According to GGA-PBEsol, a neutral Ge vacancy (site 3 of 5) in Ge5SiN8 (Pm) (28-atom cell) has a net spin moment of the cell of 4 μB and a largest spin moment on one atom of 0.328 μB.